## InAl2As3 (Imm2)
PBEsol results
bulk modulus: 67 GPa

## cadmium gallium bismuth oxide Cd2GaBiO6 (R3)
r2SCAN results
bulk modulus: 154 GPa

## Hf-Ru-In compound Hf4Ru5In (P4/mmm)
PBEsol results
bulk modulus: 207 GPa

## sodium scandium telluride NaScTe2 (P63/mmc)
PET-OMAD-S (machine-learned potential) results
bulk modulus: 35 GPa

## Ti-Mo-W-Ni compound Ti4MoWNi2 (P4/mmm)
PBEsol results
bulk modulus: 180 GPa

## AgSbTe2 (silver antimony telluride) (Cmmm)
SOGGA results
bulk modulus: 67 GPa
experiment: AgSbTe2 (Fm-3m): bulk modulus 45 GPa

## yttrium scandium oxide Y3ScO6 (R-3)
PBEsol results
bulk modulus: 155 GPa

## CoNiAl6 (R3m)
SevenNet-0 (machine-learned potential) results
bulk modulus: 94 GPa